Simulation summary

Task: estimate the TM result for CaYPd6 [P-6m2].
Answer: electronic DOS in a window of about ±0.4 eV centered on the Fermi energy 0.749 states/eV per atom

Q: What does r²SCAN+SOC give for Pb substituting for Ga in Zr3GaN2 [P63/mmc] (1 in 6)?
A: The electronic DOS in a window of about ±0.4 eV centered on the Fermi energy is 0.395 states/eV per atom.

Task: estimate the HSE06 hybrid DFT result for Ge substituting for Al (9-fold site) in La3NiAl5 [P31m] (1 in 15).
Answer: electronic DOS in a window of about ±0.4 eV centered on the Fermi energy 0.413 states/eV per atom

Q: What does HISS give for MoRu7Co2 [Cm]?
A: The electronic DOS in a window of about ±0.4 eV centered on the Fermi energy is 0.718 states/eV per atom.

Task: estimate the HSE06 hybrid DFT result for Co4MnAlGa2 [P4/mmm].
Answer: electronic DOS in a window of about ±0.4 eV centered on the Fermi energy 0.445 states/eV per atom, spin polarization ratio near the Fermi energy -45.89 % and max. atomic spin moment m_s 3.658 Bohr magnetons

Task: estimate the r2SCAN meta-GGA result for a neutral Pt interstitial in BaPt2Al2 [P4/nmm] (30-atom cell).
Answer: electronic DOS in a window of about ±0.4 eV centered on the Fermi energy 0.480 states/eV per atom

Q: What does DFT-LDA give for Ag3Cu2 [P4mm]?
A: The electronic DOS in a window of about ±0.4 eV centered on the Fermi energy is 0.278 states/eV per atom.

Task: estimate the HSE06 hybrid DFT result for cadmium at the gallium position (site 3 of 4) in ordered Ga0.8Al0.2P0.2Sb0.8 [R3m] (1 in every 12 substituted).
Answer: electronic DOS in a window of about ±0.4 eV centered on the Fermi energy 0.121 states/eV per atom

Q: What does HSE06 hybrid DFT give for Sr2Rh4Sn3Bi [P-4m2]?
A: The electronic DOS in a window of about ±0.4 eV centered on the Fermi energy is 0.453 states/eV per atom.

Q: What does GAM give for a neutral Ru vacancy in VRu4Ge3 [I4/mmm] (32-atom cell)?
A: The electronic DOS in a window of about ±0.4 eV centered on the Fermi energy is 0.561 states/eV per atom, the spin polarization ratio near the Fermi energy is 22.68 %, the net spin magnetisation per cell is 1.344 Bohr magnetons and the max. atomic spin moment m_s is 0.777 Bohr magnetons.

Q: What does DFT (PBEsol) give for a neutral aluminum-on-titanium antisite defect in Ti6Al2N [P-3m1] (27 atoms per supercell)?
A: The electronic DOS in a window of about ±0.4 eV centered on the Fermi energy is 0.934 states/eV per atom.

Q: What does DFT (PBEsol) give for hafnium at the calcium position in CaMgSb [I4/mmm] (1 in every 18 substituted)?
A: The electronic DOS in a window of about ±0.4 eV centered on the Fermi energy is 0.249 states/eV per atom.

Q: What does optB88-vdW give for Ru substituting for Si in Ni3Si [Pm-3m] (1 in 8)?
A: The electronic DOS in a window of about ±0.4 eV centered on the Fermi energy is 0.842 states/eV per atom, the spin polarization ratio near the Fermi energy is -4.29 %, the net spin magnetisation per cell is 2.504 Bohr magnetons and the max. atomic spin moment m_s is 0.939 Bohr magnetons.

Q: What does DFT (PBEsol) give for a neutral Zn vacancy (7-fold site) in Ca2Au3Zn6 [P31m] (33-atom cell)?
A: The electronic DOS in a window of about ±0.4 eV centered on the Fermi energy is 0.412 states/eV per atom.

Task: estimate the HISS result for La3GdCd12 [P-6m2].
Answer: electronic DOS in a window of about ±0.4 eV centered on the Fermi energy 0.489 states/eV per atom, spin polarization ratio near the Fermi energy -2.63 % and max. atomic spin moment m_s 7.277 Bohr magnetons

Q: What does HSE06 hybrid DFT give for Zr2Ta3Si4 [P2_1/c]?
A: The electronic DOS in a window of about ±0.4 eV centered on the Fermi energy is 0.288 states/eV per atom.